{"formula": "monoclinic Ag1 Bi1 O2", "sg": "C2/m, No. 12", "case": "+2.4% uniaxial strain along [001]", "xc": "PET-OMat-S (machine-learned potential)", "total energy per atom referenced to zero strain [meV per atom]": 1.546, "tension-positive uniaxial stress [GPa]": 0.964}